Computed values

transition-state theory on rev-vdW-DF2//r2SCAN+rVV10 run on non-crystalline HfO2 with 6.7 surface OH groups per square nanometer, reaction [C6H6N]* + HfCl4 → Cl* + [C6H6N]HfCl3 at a full inhibitor layer of aniline (bound by aniline + OH* → C6H6N* + H2O; 4.2 per nm²), less one molecule per cell,, 1.19 nm² cell, gas at 10 Pa (remark: not checked against measurements; from a constrained structure, not a true saddle; one patch of a glass that a learned potential made; the products lie above the transition state; with estimated vibrations) finished: base-10 logarithm of the per-site net rate in s⁻¹ at 150 °C, assuming no competing reactions = -1.7, base-10 logarithm of the per-site net rate in s⁻¹ at 250 °C, assuming no competing reactions = -1.6, base-10 logarithm of the per-site net rate in s⁻¹ at 350 °C, assuming no competing reactions = -1.5
transition-state theory on rev-vdW-DF2//r2SCAN+rVV10 run on bare W(110), reaction SiH(NMe2)3 → Si(NMe2)3* + H* (SiH(NMe2)3 = tris(dimethylamino)silane) at a full inhibitor layer of butanethiol (bound by BuSH → C4H9S* + ½ H2; 6.1 per nm²), 1.48 nm² cell, gas at 10 Pa (remark: not checked against measurements; from a constrained structure, not a true saddle; the final products' energy is unknown; the inhibitors move aside, over an unknown barrier; with estimated vibrations) finished: base-10 logarithm of the per-site net rate in s⁻¹ at 150 °C, assuming no competing reactions = -96.2, base-10 logarithm of the per-site net rate in s⁻¹ at 250 °C, assuming no competing reactions = -78.6, base-10 logarithm of the per-site net rate in s⁻¹ at 350 °C, assuming no competing reactions = -66.6
transition-state theory on rev-vdW-DF2//r2SCAN+rVV10 run on bare TiN(100), reaction [C2H3O2]* + Mo(CO)6 → [C2H3O2]Mo(CO)5* + CO at a full inhibitor layer of acetic acid (bound by AcOH → C2H3O2* + ½ H2; 5.6 per nm²), less one molecule per cell,, 1.78 nm² cell, gas at 10 Pa (remark: not checked against measurements; an upper limit; assumes that the by-product leaves freely; other bonds change too; the final products' energy is unknown; with estimated vibrations) finished: base-10 logarithm of the per-site net rate in s⁻¹ at 150 °C, assuming no competing reactions = -12.1, base-10 logarithm of the per-site net rate in s⁻¹ at 250 °C, assuming no competing reactions = -10.3, base-10 logarithm of the per-site net rate in s⁻¹ at 350 °C, assuming no competing reactions = -9.1
transition-state theory on optB88-vdW//r2SCAN+rVV10 run on bare (111) face of copper, reaction Ru(C6H6)(chd) → Ru(chd)* + C6H6* (Ru(C6H6)(chd) = (benzene)(1,3-cyclohexadiene)ruthenium), 0.88 nm² cell, gas at 10 Pa (remark: r2SCAN+rVV10 missed its lab check on sticking probabilities; a by-product's leaving isn't counted; a structure isn't fully relaxed; crowded by its periodic images; from a constrained structure, not a true saddle; with estimated vibrations) finished: base-10 logarithm of the per-site net rate in s⁻¹ at 150 °C, assuming no competing reactions = -9.7, base-10 logarithm of the per-site net rate in s⁻¹ at 250 °C, assuming no competing reactions = -8.0, base-10 logarithm of the per-site net rate in s⁻¹ at 350 °C, assuming no competing reactions = -7.1, base-10 logarithm of the per-site net rate in s⁻¹ at 450 °C, assuming no competing reactions = -7.5